First-principles data

crystal & case & method & remark & d_min(O_ads-Ti_surf) [Å] \\
\hline
atomic O adsorbed on TiN(111), with a full layer of O in the places of the next N, and H on one O in three & coverage 1.08 per nm² & vdW-DF2 & an idealized termination; a bond of the surface opens & 1.85 \\